Formula; Case; Theory; Remark; Result
a Ga vacancy near the interface of Si3N4 on the polar faces of Al0.25Ga0.75N; 5.8 Å into the Al0.25Ga0.75N from interface 1, the metal face, (0001), of Al0.25Ga0.75N against Si3N4, at a site bonded to 4 N; r2SCAN meta-GGA; "one site in one model; one charge is only metastable; a broken-symmetry spin state; the same calculation in HSE06 missed its lab check"; +1/0 trap level above the Al0.25Ga0.75N valence band edge -0.63 eV
Ga DB (N_3 back-bonds) with added Cl, SiO2 on polar Al0.25Ga0.75N, near-interface; in Al0.25Ga0.75N, 0.6 Å from the metal-polar Al0.25Ga0.75N(0001)/SiO2 interface (no. 1); HISS; "one site in one model; a metastable level in HSE06; a lower structure may be missing; the passivant also bonds to other atoms; a nearby site is lower; a lower state of another sort isn't counted; the same calculation in HSE06 missed its lab check"; -1/-2 trap level above the Al0.25Ga0.75N valence band edge 4.50 eV
V_N–F pair near the Al2O3/Al0.25Ga0.75N(0001) heterointerface; 4.0 Å deep in Al0.25Ga0.75N, interface 1, Ga-face (0001) Al0.25Ga0.75N/Al2O3; r2SCAN meta-GGA; "one site in one model; a metastable level in HSE06; the same calculation in HSE06 missed its lab check"; "+2/+1 trap level above the Al0.25Ga0.75N valence band edge 2.16 eV; +1/0 trap level above the Al0.25Ga0.75N valence band edge 1.66 eV"